Simulation summary

Formula; Symmetry; Case; Functional; Result
La2Ni3Ge; P-6m2; +1% biaxial strain in the (0001) plane; r2SCAN meta-GGA; "average DOS within approximately ±0.2 eV of the Fermi level 0.651 states/eV per atom; total energy per atom referenced to zero strain 2.164 meV atom⁻¹; average in-plane normal stress (+ tensile, − compressive) 1.687 GPa"
In2ScN3; P-3m1, #164; biaxial ε∥ = -1%, (0001) plane; vdW-DF3-opt1; calculated band gap Eg 1.13 eV